Calculated properties

formula  space group  functional  average partial charge on barium by Bader partitioning [e]  average partial charge on lanthanum by Bader partitioning [e]  average partial charge on indium by Bader partitioning [e]  average partial charge on antimony by Bader partitioning [e]
In₂LaBa₂Sb₄  C2/m  r2SCAN+rVV10  1.32  1.55  0.28  -1.19